Computed values

GaZn2Ca3 (space group P4/mmm, No. 123) was studied in optB88-vdW+U+SOC, where its electronic DOS in a window of about ±0.4 eV centered on the Fermi energy equals 0.592 states/eV per atom.
PtNiCo2Ca4N4 (space group Fmmm, No. 69) was studied in r²SCAN+rVV10, where its electronic DOS in a window of about ±0.4 eV centered on the Fermi energy equals 0.522 states/eV per atom.
Al3FeTiZr (space group R3m, No. 160) was studied in AM05, where its electronic DOS in a window of about ±0.4 eV centered on the Fermi energy equals 1.032 states/eV per atom, its spin polarization near the Fermi level equals -8.43 % and its largest atomic spin magnetic moment equals 1.512 Bohr magnetons.
Within TASK, Al3Ga2O8 (space group C2/m, No. 12) (-1% biaxial strain parallel to (010)) is found to have an electronic DOS in a window of about ±0.4 eV centered on the Fermi energy of 0.369 states/eV per atom.